PBEsol on rescaled r²SCAN geometries (VASP) gives substitutional Ru on the Al sublattice at an anti-phase boundary on (111) in scandium trialuminide (Pm-3m) (shift vector (1/2)[1-10], taking its bulk site as zero) (remark: not checked against measurements) a site energy at 1.1 Å from the fault center with 8 Al and 4 Sc neighbors of 0.097 eV and a site energy at 1.1 Å from the fault center with 9 Al and 3 Sc neighbors of -0.256 eV.